Computed values

Crystal  Space group  System  Theory  Change in cell volume induced by one extra oxygen atom [Å³]  M<sub>tot</sub>(host cell + one O atom) − M<sub>tot</sub>(host cell) [Bohr magnetons]
AlB2-type ZrB<sub>2</sub>  -  O interstitial  r²SCAN  11.8  0.00
Fe7 Ni2  P-3m1  O interstitial  r²SCAN  10.7  0.34
Hf4 N3 Si1  P6<sub>3</sub>/mmc  O interstitial  r²SCAN  6.9  0.00